{"formula": "AgBaAs", "sg": "P-6m2, no. 187", "xc": "PBEsol", "crystallographic density Dx [g/cm^3]": 6.604, "average nearest-neighbour interatomic distance [Å]": 2.895, "lattice constant a [Å]": 4.524, "lattice parameter c [Å]": 4.540, "mean distance between the silver site and the 3 closest atoms [Å]": 2.612}
{"formula": "NaScTi2O6", "sg": "R3, no. 146", "xc": "r2SCAN", "crystallographic density Dx [g/cm^3]": 3.949, "average nearest-neighbour interatomic distance [Å]": 1.923, "lattice constant a [Å]": 5.248, "lattice parameter c [Å]": 13.73, "mean Ti–neighbor distance (6 nearest neighbors) [Å]": 1.990}
{"formula": "Al8Ge", "sg": "I4/mmm, no. 139", "xc": "r2SCAN", "crystallographic density Dx [g/cm^3]": 3.310, "average nearest-neighbour interatomic distance [Å]": 2.794, "lattice constant a [Å]": 8.606, "lattice parameter c [Å]": 3.909, "mean distance between the germanium site and the 12 closest atoms [Å]": 2.853}
{"formula": "BaSr2Cu6Al3", "sg": "C2/m, no. 12", "xc": "r2SCAN", "crystallographic density Dx [g/cm^3]": 4.933, "average nearest-neighbour interatomic distance [Å]": 2.623, "lattice constant a [Å]": 7.451, "b [Å]": 12.91, "lattice parameter c [Å]": 5.961, "β (conventional cell) [degrees]": 114.5}
{"formula": "RbGaO2", "sg": "I-42d, no. 122", "xc": "HSE06", "crystallographic density Dx [g/cm^3]": 4.727, "average nearest-neighbour interatomic distance [Å]": 2.105, "lattice constant a [Å]": 5.770, "lattice parameter c [Å]": 7.900, "mean distance between the gallium site and the 4 closest atoms [Å]": 1.849}
{"formula": "B4P2BiSb", "sg": "P-4m2, no. 115", "xc": "r2SCAN", "crystallographic density Dx [g/cm^3]": 5.989, "average nearest-neighbour interatomic distance [Å]": 2.088, "lattice constant a [Å]": 3.474, "lattice parameter c [Å]": 10.02, "mean distance between the bismuth site and the 4 closest atoms [Å]": 2.299}
{"formula": "MgZn2O3", "sg": "Imm2", "xc": "r2SCAN", "crystallographic density Dx [g/cm^3]": 4.763, "average nearest-neighbour interatomic distance [Å]": 1.966, "lattice constant a [Å]": 3.231, "b [Å]": 9.663, "lattice parameter c [Å]": 4.535, "mean distance between the oxygen site and the 4 closest atoms [Å]": 1.972}
{"formula": "Hf2PdAg", "sg": "Fm-3m, no. 225", "xc": "r2SCAN", "crystallographic density Dx [g/cm^3]": 12.70, "average nearest-neighbour interatomic distance [Å]": 2.895, "lattice constant a [Å]": 6.686, "mean distance between the hafnium site and the 8 closest atoms [Å]": 2.895}